Simulation summary

LaScAlN3 in P3m1; PET-MAD-S 1.6 (machine-learned potential); arithmetic mean of the Voigt and Reuss shear moduli: 82.51 GPa; VRH Young's modulus: 212.3 GPa; second-order elastic constant C11: 268.9 GPa; second-order elastic constant C12: 122.6 GPa; second-order elastic constant C13: 84.05 GPa; second-order elastic constant C33: 381.6 GPa
PtCu2Al3 in P4/mmm, on the lattice of NiCu2Al3; DFT (PBEsol); density of states within about 0.2 eV of the Fermi energy: 0.249 states/eV per atom; intraband plasma frequency ωp (isotropic average): 6.023 eV; Drude ħω_p (ab-plane component): 6.334 eV; free-carrier plasma energy in the c direction: 5.348 eV; directionally averaged resistivity–mean free path product: 12.58 10⁻¹⁶ Ω m²; (ρλ)_ab: 11.36 10⁻¹⁶ Ω m²
Al4Ga3P5As2 in R3m; GFN1-xTB (tight binding); volume: 22.1 Å3/atom
tetragonal YC2; optB88-vdW; lowest zone-center optical phonon frequency (negative if imaginary): 329.4 cm⁻¹
AuInSe2 in P3m1; MACE-MPA-0 (machine-learned potential); lowest zone-center optical phonon frequency (negative if imaginary): 23.74 cm⁻¹
In in R-3m; MACE-MPA-0 (machine-learned potential) (remark: without LO-TO splitting); ω_max(Γ): 79 cm⁻¹
TaMoS4 in P-6m2, -2.4% (0001) biaxial strain; PBE+D3(BJ); density of states within about 0.2 eV of the Fermi energy: 0.384 states/eV per atom; E_strain: 19.33 meV atom⁻¹; mean in-plane normal stress in the tension-positive convention: -7.145 GPa
PbCd2S2Se in P3m1; DFT (PBEsol); ρ: 5.611 g/cc; nearest-neighbor distance averaged over all atoms: 2.601 Å; lattice parameter a: 4.169 Å; lattice parameter c: 11.31 Å; average nearest-neighbor distance at the 4-coordinate Pb site: 2.897 Å
TiTaSiGe in Pmm2, under uniaxial strain of +1% in the [010] direction; PET-OMat-S (machine-learned potential); volume: 16.2 Å3/atom
SnPbO2 in Cm; rev-vdW-DF2; ρ: 7.982 g/cc; nearest-neighbor distance averaged over all atoms: 2.201 Å; lattice parameter a: 5.098 Å; unit-cell parameter b: 4.803 Å; lattice parameter c: 12.17 Å; cell angle beta (conventional cell): 92.02 degrees
In4Sb3P in P-43m; PET-OMat-S (machine-learned potential); volume: 33.8 Å3/atom
Re2Se3Te in P3m1; PBE+D3(BJ); density of states within about 0.2 eV of the Fermi energy: 0.788 states/eV per atom; DOS spin polarization near EF: 17.71 %; maximum spin magnetic moment on a single atom: 0.299 Bohr magnetons